DFT results

rearranged form of bare monoclinic HfO2(001), one impact of a neutral 25 eV Ar atom, incident along the normal, on a line that passes 1.65 Å from O 0.1 Å below the top and 1.17 Å from O 1.7 Å below the top, slab at 0 K, at the moment of the greatest force on the projectile / r2SCAN molecular dynamics (remark: one trajectory, not a mean) / force felt by the impacting particle: 15.5 eV/Å / projectile–O nearest-neighbor distance: 1.82 Å / height of the topmost host atom minus that of the projectile: 0.49 Å
clean TiN(100) surface, one impact of a neutral 50 eV Ar atom, incident at 55° from the normal, on a line that passes 1.00 Å from N at the top and 0.68 Å from Ti 0.2 Å below the top, slab at 0 K, at the moment of the greatest force on the projectile / r2SCAN molecular dynamics (remark: one trajectory, not a mean) / force felt by the impacting particle: 36.2 eV/Å / projectile–Ti nearest-neighbor distance: 1.64 Å / height of the topmost host atom minus that of the projectile: -1.03 Å / Ek(projectile): 23.01 eV
β-Si3N4(0001) with 6.0 F per nm² and 6.0 NH per nm², one impact of a neutral 50 eV Ar atom, normal incidence, aimed 0.1 Å from the highest Si atom, on a line passing 0.93 Å from an F 1.1 Å above the top and 0.10 Å from an Si 0.1 Å below the top, slab at 0 K, at the moment of greatest force on the projectile / r2SCAN molecular dynamics (remark: one trajectory, not a mean) / force felt by the impacting particle: 42.9 eV/Å / projectile–Si nearest-neighbor distance: 1.53 Å / height of the topmost host atom minus that of the projectile: -1.13 Å / Ek(projectile): 11.52 eV
Si(100)-(2×1) surface with all dimers doubly occupied by Cl (one per dimer atom), one impact of a neutral 25 eV Xe atom, incident along the surface normal, aim point 0.1 Å from the topmost Si, trajectory 0.75 Å from Cl (1.9 Å above the top) and 0.10 Å from a top Si, T = 0 K, at peak force on the projectile / r2SCAN molecular dynamics (remark: one trajectory, not a mean) / force felt by the impacting particle: 16.1 eV/Å / projectile–Cl nearest-neighbor distance: 2.14 Å / height of the topmost host atom minus that of the projectile: -3.49 Å / Ek(projectile): 14.40 eV
α-quartz SiO2(0001) slab carrying 9.7 geminal silanols per nm², onto which 5.6 HF per nm² were placed, one impact of a neutral 25 eV Ar atom, incident along the normal, aimed at a point 0.1 Å from the highest Si atom, on a line that passes 0.63 Å from O 3.1 Å above the top and 0.63 Å from H 2.6 Å above the top, slab at 0 K, at the moment of the greatest force on the projectile / r2SCAN molecular dynamics (remark: one trajectory, not a mean) / force felt by the impacting particle: 22.1 eV/Å / projectile–O nearest-neighbor distance: 1.69 Å / height of the topmost host atom minus that of the projectile: -4.35 Å